Calculated properties

Rb2BiReO6 (R3m)
functional: DFT (r2SCAN)
calculated VBM–CBM gap: 2.61 eV

MgB2O4 (Pbcn)
functional: hybrid DFT (HSE06)
atomic volume: 9.9 Å3/atom